Computed values

With DFT (LDA), we obtain for Cd6SeS3Te2 [#5] (remark: doubtful: it includes the strain energy of another functional's geometry) an enthalpy of formation of -0.50 eV/atom.
Calculations on Sb2S2Te [R-3m] with HSE06+D3(BJ) (remark: doubtful: it includes the strain energy of another functional's geometry) yield an enthalpy of formation of -0.16 eV/atom.
Calculations on Ba3CaZn4Ge4 [#12] with PET-OMat-S (machine-learned potential) yield an enthalpy of formation of -0.48 eV/atom.
With DFT-HSE06, we obtain for RbNaGa2Si2 [#99] (remark: doubtful: it includes the strain energy of another functional's geometry) an enthalpy of formation of 0.00 eV/atom.
With DFT-HSE06, we obtain for CdTiBr6 [R-3] an enthalpy of formation of -1.16 eV/atom.
With DFT-PBEsol, we obtain for Mn3FeRh2 [#123] an enthalpy of formation of 0.00 eV/atom.
Calculations on InGaNAs [Pmn21] with PBEsol+D3(BJ) (remark: doubtful: it includes the strain energy of another functional's geometry) yield an enthalpy of formation of -0.14 eV/atom.
With SevenNet-0 (machine-learned potential), we obtain for Ca2H2O2ClBr [#156] an enthalpy of formation of -2.14 eV/atom.